Computed values

an O vacancy with added NH near the interface of Al2SiO5 on GaN(0001), 0.8 Å into the amorphous Al2SiO5 from interface 1, the Ga face, (0001), of GaN against Al2SiO5 by DFT-HSE06 (remark: one site in one model; a lower structure may be missing; not checked against measurements) -> binding energy (positive if bound) relative to a free NH radical (charge +2 before and after) 2.87 eV, binding energy (positive if bound) relative to a free NH radical (Fermi level at the VBM of GaN) 2.87 eV, binding energy (positive if bound) relative to a free NH radical (Fermi level at mid-gap of GaN) 3.79 eV
zinc-blende SiGe in F-43m, Mn on Si's site, an ordered alloy, charge +1, spin 1, about Td symmetry, nucleus: Si with 4 Ge at 2.40 Å, 6.79 Å from the atom with the most spin, mean of 12 alike by DFT-HSE06 (remark: may be spin-contaminated; the isotropic part lacks core polarization) -> isotropic ²⁹Si hyperfine coupling a -0.44 MHz, axial ²⁹Si hyperfine coupling b (A∥ = a + 2b) 0.19 MHz
uncovered (111) face of palladium, Cl atom (bonded to Hf) of intact adsorbed HfCl4, at a coverage of 0.95/nm² by r2SCAN ΔSCF on r2SCAN+rVV10 geometries (remark: its lab check passed, but had no case like this; a charge-transfer final state, so the main line may lie higher) -> core-level Cl 2p3/2 binding energy (from the Fermi level, calibrated to one measured line) 197.74 eV
clean (111)A surface of GaAs with 2×2 reconstruction, reaction Zn(C2H5)2(g) → ZnC2H5* + C2H5* (dissociative adsorption; ZnC2H5 goes to the As atom and C2H5 to the Ga atom) at two bonded surface atoms (bare Ga and bare As), 1.66 nm² supercell by rev-vdW-DF2//r2SCAN+rVV10 (remark: not checked against measurements) -> adsorption energy before reaction (negative if bound) -0.49 eV, reaction energy (from the separated reactants to the product) -1.46 eV